Q: What does rev-vdW-DF2 give for the reaction AlCpI2* → AlCpI* + I* on Al-terminated θ-CuAl2(001)?
A: The d(Al–I) at the transition state for the bond being cleaved is 4.48 angstrom, the ν_imag of the transition state (magnitude, slab frozen) is 9 1/cm, the Q_ads^TS (Bader, net) is -1.24 e and the E_ZPE(TS) − E_ZPE(IS) is 0.00 eV.

Task: estimate the rev-vdW-DF2 result for dissociation of adsorbed AlClI2 into AlClI* and I* on Al-terminated Al3Ta(110).
Answer: d(Al–I) at the transition state for the bond being cleaved 4.86 angstrom, ν_imag of the transition state (magnitude, slab frozen) 18 1/cm, Q_ads^TS (Bader, net) -1.10 e and E_ZPE(TS) − E_ZPE(IS) -0.01 eV

Task: estimate the rev-vdW-DF2 result for the reaction AlHI2* → AlHI* + I* on Al-terminated Al3Ti(110).
Answer: d(Al–I) at the transition state for the bond being cleaved 3.52 angstrom, ν_imag of the transition state (magnitude, slab frozen) 19 1/cm, Q_ads^TS (Bader, net) -1.34 e and E_ZPE(TS) − E_ZPE(IS) -0.01 eV